Computed values

substrate-free ultrathin film of anatase-type TiO2 (parent space group I41/amd, (101) orientation, 4 cation layers), 2×1 cell, with 2 × (O replaced by NH) on each face per 39 Å² cell by PBEsol on r2SCAN+rVV10 geometries (remark: not checked against measurements; sensitive to the arrangement of H) -> abs. face-to-face vacuum-level offset 0.01 eV
amorphous InGaZnO4, O atom (bonded to 1 In, 1 Ga and 1 Zn; 2.93 Å from the defect) at an O vacancy holding two H (charge +2; as one H on metal and a hydroxyl; the missing O was bonded to 3 In; nearest metals In at 2.0 Å, In at 2.1 Å, In at 2.3 Å, Zn at 3.1 Å and In at 3.2 Å) by LAK on r2SCAN geometries (remark: such values missed their lab check; a learned potential made the glass) -> C_Q (e²qQ/h) of ¹⁷O 3.75 MHz
chlorine atom adsorbed on an amorphous Al2O3 film surface with 7.2 × 10¹⁴ OH/cm², coverage 0.90 per nm² by r2SCAN+rVV10 (remark: one small patch, and a learned potential made the glass; the surface is metastable, as it has a lower form; a bond of the surface opens) -> net atoms-in-molecules (Bader) charge on the adsorbate -0.33 e, adsorption-induced vacuum level shift 0.04 eV, absolute value of the Hirshfeld magnetic moment on the adsorbate 0.58 Bohr magnetons
antipolar orthorhombic (Pbca) Hf0.5Zr0.5O2 with Ga on 18.8% of the cation sites and compensating vacancies on 4.69% of the O sites, stress-free, one quasi-random Hf13Zr13Ga6O61 cell by r2SCAN+rVV10 -> effective coordination number of O 3.3, average bond length lav of O 2.094 Å
La-doped HfO2/SiO2 gate stack on Si(001), O atom (bonded to 2 Si at 1.61 to 1.68 Å with an angle of 132°; 1.6 Å from the defect's centre; 0.1 Å into the Si from the Si/SiO2 interface at the channel's lower face) at a Si dangling bond (backed by two Si and one O) (charge +1; 0.9 Å into the Si from the Si/SiO2 interface at the channel's lower face) in a stack by HSE06 ΔSCF (remark: atoms' shifts narrowly missed their lab check; one small model of the interface) -> O 1s CLS vs. the same atom with the defect absent 0.78 eV
F adatom on free-standing penta-PdS2 monolayer by HSE (remark: such sites, shapes and spins missed their lab check) -> F atom height h relative to the outer atomic plane of the sheet at charge 0 1.75 Å, atomic charge of F by Bader partitioning, total charge 0 -0.62 e, total spin moment, charge state -1 0.0 Bohr magnetons, separation between the F atom and its closest neighbour, S, for q = -1 1.79 Å, F atom height h relative to the outer atomic plane of the sheet at charge -1 1.77 Å, atomic charge of F by Bader partitioning, total charge -1 -0.68 e
CH3NH2_ads → CH3_ads + NH2_ads on Mo2N(001) (β phase, Mo/N surface termination) by harmonic transition-state theory on rev-vdW-DF2 (remark: this method missed its lab check on barriers) -> log₁₀ of the forward rate constant kf (s⁻¹) at 200 °C -7.4, log₁₀ of the forward rate constant kf (s⁻¹) at 300 °C -3.7, log₁₀ of the forward rate constant kf (s⁻¹) at 400 °C -1.1, base-10 logarithm of the per-site reverse rate constant in s⁻¹ at 300 °C and unit coverages -8.5, log10 of the reaction probability per incident gas molecule at 300 °C -8.2
stepped Si(001)-(2×1) (rebonded SB steps, otherwise clean), reaction H* + H* → H2(g) (recombinative desorption) at two neighbouring rebonded atoms at a step's foot (Ge-H and Ge-H), 4.73 nm² cell by rev-vdW-DF2//r2SCAN+rVV10 (remark: not checked against measurements; a structure isn't fully relaxed; the steps were kept buckled, though a level form with spins is lower in some methods) -> net reaction energy to the desorbed, separated products 1.08 eV, reaction energy to the adsorbed products, before desorption 1.01 eV, desorption energy of the volatile product 0.07 eV